First-principles data

According to DFT (r2SCAN), LiNiH2 in P4/mmm (P = 10 GPa) has a cell parameter a of 3.138 angstrom, a lattice constant c of 2.594 angstrom, a volumetric mass density of 4.398 g/cm³, a mean nearest-neighbour (NN) spacing of 1.686 angstrom and a mean distance d_avg of the 4 nearest atoms from the Ni site of 1.569 angstrom.